Computed values

Crystal & Space group & System & measured & Functional & Remark & Result \\
\hline
fluorite CdF2 & Fm-3m & -0.75% uniaxial strain along [111] & unstrained CdF2 (Fm-3m): refractive index = 1.562 (at 589 nm) & G0W0+BSE & - & lowest direct exciton binding energy 0.702 eV; RI at 589 nm (incl. excitons) 1.628 \\
orthorhombic Sc$_2$Se$_3$ & Pnma & biaxially strained by +1.5% in the (001) plane & - & PBE0+SOC & - & atomic volume 21.4 Å3/atom \\
LaAu2ZnSi2 & P-3m1 & - & - & DFT (r2SCAN) & - & formation energy per atom -0.47 eV per atom \\
hexagonal Nb$_4$ZnSiC$_2$ & P$\bar{6}$m2 & - & - & DFT-PBEsol & - & D(E) averaged from about 0.2 eV below to about 0.2 eV above E$_F$ 0.437 states/eV per atom; VRH shear modulus G 95.23 GPa; Hill Young's modulus E$_H$ 244.8 GPa; C$_{11}$ 303.9 GPa; C$_{12}$ 126.8 GPa; C$_{13}$ 148.6 GPa \\
BaLaV2O5 & P4/mmm & - & - & DFT (r2SCAN) & - & calculated VBM–CBM gap 0.00 eV \\
cubic MgO$_2$ & - & +3% strain applied along the [001] axis & - & MACE-MPA-0 (machine-learned potential) & - & atomic volume 10.0 Å3/atom \\
LaYIn2O6 & Pmn21 & - & - & DFT-PBEsol & - & average electron effective mass 0.41 m_e \\
MoTeS4 & P2/m & +1% biaxial strain in the (100) plane & - & OFR2 & - & D(E) averaged from about 0.2 eV below to about 0.2 eV above E$_F$ 0.225 states/eV per atom; spin polarization P close to the Fermi level 99.03 %; largest single-site spin moment (m$_{max}$) 1.813 μB \\
HfAsP & P4/nmm & - & - & PET-MAD-S 1.6 (machine-learned potential) & - & atomic volume 17.4 Å3/atom \\
cubic MgScYAl & F$\bar{4}$3m & - & - & N12-SX & - & atomic volume 23.0 Å3/atom \\
orthorhombic KLi$_5$H$_4$At$_2$ & C222 & - & - & hybrid DFT (HSE06) & - & atomic volume 17.3 Å3/atom \\
B2 PtAl & Pm-3m & - & - & optB88-vdW & without LO-TO splitting & maximum zone-center phonon frequency (no LO-TO splitting) 200 1/cm \\